Simulation summary

## MoMn7As6 (Cm)
r2SCAN+rVV10 results
net spin moment: 0.8 μB/atom

## O6ScY3 (Ia-3)
r2SCAN results
shear modulus: 69 GPa
modulus of elasticity: 181 GPa

## N4Sc2Sn3 (P3m1)
r2SCAN+rVV10 results
volume: 15 Å³ per atom

## Mn3S5Zr (Pmmm)
r2SCAN+rVV10 results
formation enthalpy: -1.1 eV atom⁻¹